Simulation summary

OH-terminated amorphous SiO2 (4.1 OH nm⁻²), (cyclopentadienyl)tris(dimethylamido)hafnium adsorbed on a full inhibitor layer of butanoic acid (bound by nPrCOOH + OH* → C4H7O2* + H2O; 3.4 per nm²), less one molecule per cell,, 1.45 nm² slab cell, gas phase at 10 Pa | transition-state theory on optB88-vdW//r2SCAN+rVV10 (remark: not checked against measurements; one patch of a glass that a learned potential made; the slab has a lower form; with estimated vibrations) | log10(equilibrium coverage) of the molecularly adsorbed species at 250 °C, as a fraction of sites and with reactions neglected -1.2
4H-carborundum [P63mc, no. 186], Cu_Si, 4H polytype, charge -2, spin 1/2, on the hexagonal site of Si, about Cs symmetry, nucleus: Si with 4 C at 1.82 to 1.90 Å, 3.08 Å from the atom with the most spin, mean of 4 alike | PBEsol on HSE06 geometries (remark: the isotropic part lacks core polarization) | isotropic HFCC of ²⁹Si 9.12 MHz | axial spin-dipolar term b of the ²⁹Si A-tensor (A∥ = a_iso + 2b) -0.26 MHz
ZnInGaO4 [R3m], Sc on In's site, ordered model, neutral, 1e20 defects/cm³, averaged over directions | r2SCAN + T-matrix and Boltzmann transport (remark: this method missed its lab check; the real, disordered material conducts heat much less well; probably a little high, from the phonon mesh) | drop in κ_lat at T = 300 K 5.3 % | 300 K thermal resistivity rise due to defects 2.2 m K/kW
reaction Ru(cymene)(chd)* → Ru(cyclo[C(C(CH3)2)CHCHC(CH3)CHCH])(chd)* + H* on Ru(0001) precovered with 5.0 H per nm², 1.59 nm² cell, chd: 1,3-cyclohexadiene, cymene: p-cymene | optB88-vdW//rev-vdW-DF2 (remark: the same calculation in rev-vdW-DF2 missed its lab check on clean surfaces' barriers; the search may have missed a lower arrangement of the layer; any barrier to entering the layer is left out) | TS energy vs. gas-phase reactant -1.28 eV
the gas-phase dissociation SiFClI⁺ → SiClI + F⁺ | ωB97M-V//ωB97X-D3(BJ) (remark: not checked against measurements) | energy change on dissociation at 0 K 14.23 eV
gas-phase dissociative ionization e⁻ + Ta(NtBu)H2 → Ta(NtBu)H + H⁺ + 2 e⁻ | PBE0-D3(BJ)//ωB97X-D3(BJ) (remark: not checked against measurements; a ground state's spin is unsure; lacks the spin-orbit correction) | thermodynamic threshold (T = 0 K) 16.91 eV
gold grain boundary diffusion in fcc copper at the Σ9 (221)[1-10] symmetric tilt GB | RPBE (remark: the same calculation in r2SCAN missed its lab check) | energy of Au in the substitutional position above its ground-state configuration there 0.00 eV | energy of the Au_Cu–V_Cu pair relative to the most stable Au state there 0.19 eV | interstitial or interstitialcy Au defect energy, with the most stable Au state there as zero 0.81 eV
a-Ga-Zn-O (cation ratio Ga:Zn = 2:1), Ga atom (neighbours O at 1.87, 1.93, 1.98 and 2.02 Å; H at 1.79 Å; nearest metal Ga at 2.83 Å; 1.74 Å from the defect) at an O vacancy holding one H (charge 0; as H on metal; the missing O was bonded to 3 Ga; nearest metals Ga at 1.7 Å, Ga at 1.7 Å, Ga at 2.0 Å, Ga at 3.3 Å and Zn at 3.4 Å) | HSE06 on r2SCAN geometries (remark: a learned potential made the glass; this form is never the stable one in HSE06) | integrated s spin density within the atom's PAW sphere 0.005 electrons | np↑ − np↓ within the atomic PAW sphere 0.013 electrons | nd↑ − nd↓ in the atom's PAW sphere 0.010 electrons
dissociation of adsorbed NO into adsorbed N and O atoms on the Si-terminated (021) surface of C49-TiSi2 (lattice constants a < c < b) | harmonic transition-state theory on optB88-vdW//rev-vdW-DF2 (remark: the same calculation in rev-vdW-DF2 missed its lab check on barriers; the surface itself rearranges) | decadic logarithm of the forward rate coefficient in s⁻¹ at 200 °C 13.0 | decadic logarithm of the forward rate coefficient in s⁻¹ at 300 °C 13.0 | decadic logarithm of the forward rate coefficient in s⁻¹ at 400 °C 13.1 | log10 kb (s⁻¹ per site, unit coverages) at 300 °C -16.6
cubic yttrium sesquioxide, Zn_i, atoms exchanged with reservoirs of the pure elements | rev-vdW-DF2 with HSE06 band edges (remark: a lower state may be missing; not checked against measurements) | E_form (EF at midgap) 2.06 eV | ground-state defect charge for EF − EV = Eg/2 2 e
Si(111), with one Cl on each top Si atom, after adsorbing 6.9 Cl per nm², removal of one surface atom as SiCl2(g), 1.15 nm² cell | r2SCAN+rVV10 (remark: not checked against measurements; a rebuilt layer, which a real surface needn't reach; an upper bound) | E_rem, lowest value among the sites found, any ligands sourced from the surface 1.77 eV
orthorhombic yttrium monosilicide [Cmcm, no. 63], paired Y and Si vacancies | PBEsol + transition-state theory with r2SCAN vibrations (remark: the same calculation in r2SCAN missed its lab check on diffusion in compounds; a lower path may exist) | log10 of the defect diffusion coefficient along the b axis in cm²/s at 300 °C -16.1
bare molybdenum(110) versus amorphous SiO2, OH coverage 4.1 nm⁻², initial uptake of MoCl5 after the inhibitor N,N-dimethylaniline (100 Pa; a full layer wherever it stays), p_precursor = 10 Pa | transition-state theory on r2SCAN+rVV10 (no better than guessing on published processes) (remark: this method missed its lab check on sticking probabilities; first steps on ideal surfaces, not a film's selectivity; one patch of a glass that a learned potential made; the slab has a lower form; this approach missed its lab check on selectivity; uptake on Mo(110) may be too high; uptake on SiO2 may be too low) | log10 of the relative uptake rate on Mo(110) versus SiO2 at 250 °C 1.0 | log10 of the relative uptake rate on Mo(110) versus SiO2 at 400 °C 1.8 | log10 of the relative uptake rate on Mo(110) versus SiO2 at 550 °C 2.2
gas-phase reaction Hf(N(CH3)2)3Cp + SiH3OH → Hf(N(CH3)2)3(OSiH3) + CpH, second reactant: a molecular model of a lone silanol, in its smallest model; surface modeled: silica | ωB97X-D3(BJ) | length of the reacting Hf–C bond in the first reactant 2.51 Å | Mayer's bond order for the reacting hafnium-carbon bond in the first-listed reactant 1.60 | Hirshfeld charge q_Hf in reactant 1 0.63 e | separation between the H and O atoms of the second reactant's reacting bond 0.96 Å | Mayer bond order (MBO) of the reactive H–O bond in the second reactant 0.94
wurtzite-type GaN with calcium substituted on 8.33% and silicon on 8.33% of the cation sites, (0001) film, -2% biaxial strain, one Ga40Ca4Si4N48 SQS, single-domain | r²SCAN (remark: not checked against measurements) | piezoelectric coefficient e33 0.41 C m⁻² | piezoelectric coefficient e31 -0.53 C m⁻² | piezoelectric coefficient e15 -0.45 C m⁻² | thin-film piezoelectric stress constant e31,f (clamped) -0.65 C m⁻²
tetragonal Os2Al3 [I4/mmm, no. 139], chemical (antisite) disorder, long-range order parameter 0.00, where 1 is ordered and 0 random, begun with parallel moments | GGA-PBEsol (remark: the lattice partly rebuilt itself on relaxing; a cell changed shape, which a film might not allow) | typical nearest-neighbor distance d(Os–Os) 2.71 Å | typical nearest-neighbor distance from Os to Al 2.51 Å | typical nearest-neighbor distance d(Al–Al) 2.61 Å
C2H6* on Si-terminated Mo5Si3(110) | rev-vdW-DF2 | ΔZPE_ads 0.01 eV | net Bader charge of the adsorbate -0.04 e | adsorption-induced work function shift Δφ for a surface area of 1.01 nm² per adsorbate -0.07 eV | top harmonic vibrational frequency of the adsorbed species 3005 1/cm
peroxide center from intrinsic hole trapping (q = +2) in amorphous indium-gallium-zinc oxide with a metal atom ratio of 4:2:3, on atoms within a few Å of an O site at the VBM, initially bonded to Zn (1.91 Å), In (2.11 Å) and In (2.12 Å) | HSE (remark: a learned potential made the glass; not checked against measurements, and a related check on crystals missed; a single hole may be bound too weakly; one site in one model) | U_eff -0.15 eV
D88 Zr5Si3, r2SCAN-relaxed structure | HSE06 + Boltzmann transport with a constant relaxation time (remark: the same calculation in r2SCAN missed its lab check on Hall coefficients for a constant mean free path; a component's sign depends on the scattering that is assumed) | ordinary Hall effect (OHE) coefficient in a weak a-axis magnetic field at 295 K (negative for electrons) 1.29 ×10⁻¹⁰ m³/C | ordinary part of the weak-field Hall coefficient at 295 K for H//c (RH < 0 if electron-like) 14.6 ×10⁻¹⁰ m³/C | ordinary RH at 295 K (low-field limit, directional average, negative if electron-like) 5.73 ×10⁻¹⁰ m³/C
zinc blende ZnO co-doped with 4.17% Li and 4.17% In on the cation sites, stress-free, Zn44Li2In2O48 SQS supercell, one configuration | DFT-LDA (remark: not checked against measurements) | unit-cell edge length a 4.503 Å
SrZrO3 with the perovskite structure, +2% biaxial strain in the (110) film plane, Pnma symmetry | r2SCAN+rVV10 (remark: not checked against measurements) | proportion of the valence band edge derived from oxygen states 0.96 | normalised weight w_Zr at the conduction band edge 0.85 | normalised weight w_Sr at the conduction band edge 0.11
insertion Al(CH3)2Cl(g) + SiH2(g) → Al(SiH2Cl)(CH3)2(g) | ωB97M-V//ωB97X-D3(BJ) | κ_Eckart (highest TS, 100 °C) 1 | κ_Eckart (highest TS, 200 °C) 1 | κ_Eckart (highest TS, 300 °C) 1 | κ_Eckart (highest TS, 400 °C) 1
H-terminated Si0.5Ge0.5(100)-(2×1) (one H per dimer atom), reaction Si-H* + Hf(NMe2)4 → Si-Hf(NMe2)3* + HNMe2 (Hf(NMe2)4 = tetrakis(dimethylamido)hafnium), 1.22 nm² slab cell, gas phase at 10 Pa | transition-state theory on ωB97M-V//r2SCAN+rVV10 (remark: r2SCAN+rVV10 missed its lab check on sticking probabilities; a lower path may exist; one random arrangement of the alloy; with estimated vibrations) | decadic logarithm of the rate coefficient in s⁻¹ for reaction out of the adsorbed state at 250 °C 4.7
m-phase ZrO2 (P21/c) containing gallium at 6.25% and vanadium at 6.25% of all cations, stress-free, Zr28Ga2V2O64 SQS supercell, one configuration | GGA-PBEsol (remark: not checked against measurements) | mean high-frequency relative permittivity 5.49
the gas-phase dissociation TeCl(SH)⁻ → TeCl⁻ + SH | ωB97M-V//ωB97X-D3(BJ) (remark: not checked against measurements) | energy change on dissociation at 0 K 1.87 eV
the gas-phase ion-pair formation e⁻ + Si(NHMe) → Si⁻ + NHMe⁺ (rearranged) + e⁻ | r2SCAN-D4//ωB97X-D3(BJ) (remark: not checked against measurements) | thermodynamic threshold (T = 0 K) 8.72 eV
one V atom on free-standing graphene with a Stone-Wales defect, at the transition state for passing through | r2SCAN+rVV10 | normal distance to the central plane of the 2D layer 0.72 Å | Bader charge on the V atom 1.44 e | m_Hirshfeld(V) 1.60 Bohr magnetons | net spin moment 1 Bohr magnetons | d_min(V–C) 1.89 Å | distortion energy of the sheet 7.84 eV
the aqueous equilibrium [Bi(NH3)2(H2O)6]³⁺ + NH3 ⇌ [Bi(NH3)3(H2O)3]³⁺ + 3 H2O | ωB97M-V/SMD//B3LYP-D4 with 12 explicit outer waters plus a DLPNO-CCSD(T) correction found without them (remark: the same calculation in ωB97M-V/SMD missed its lab check; the method's mean absolute error on like measurements is 2.3 log units) | log10 of the stability constant at 25 °C 1.9
gas-phase dissociative ionization e⁻ + GeMe3(O2CH) → GeMe2(O2CH)⁺ + CH3 + 2 e⁻ | r2SCAN-D4//ωB97X-D3(BJ) (remark: not checked against measurements) | thermodynamic threshold (T = 0 K) 9.33 eV
gaseous CF3CF=CHF, name: (Z)-1,2,3,3,3-pentafluoropropene | ωB97M-V//ωB97X-D3(BJ) | C 2p contribution to the orbital from which the electron is removed in vertical ionisation 64 % | F 2p contribution to the orbital from which the electron is removed in vertical ionisation 30 % | hole-orbital weight outside the occupied free-atom shells (vertical ionization) 6 % | root-mean-square radius of the orbital emptied on vertical ionisation 1.4 Å
the reaction HCOOH* → HCO* + OH* on Mo(110) precovered with 1.7 PhEt per nm², 1.75 nm² cell, PhEt: ethylbenzene | harmonic transition-state theory on optB88-vdW//rev-vdW-DF2 (remark: the same calculation in rev-vdW-DF2 missed its lab check on clean surfaces' barriers; the search may have missed a lower arrangement of the layer) | decadic logarithm of the forward rate coefficient in s⁻¹ at 200 °C 10.0 | decadic logarithm of the forward rate coefficient in s⁻¹ at 300 °C 10.6 | decadic logarithm of the forward rate coefficient in s⁻¹ at 400 °C 11.1 | log10 kb (s⁻¹ per site, unit coverages) at 300 °C -1.9
gaseous B(OH)⁺, doublet, cation of: hydroxoboron | ωB97X-D3(BJ) | B Hirshfeld charge 0.75 e | Hirshfeld charge on the OH ligand 0.25 e | Hirshfeld spin population on the B atom 0.98 | Hirshfeld spin on the coordinated OH group 0.01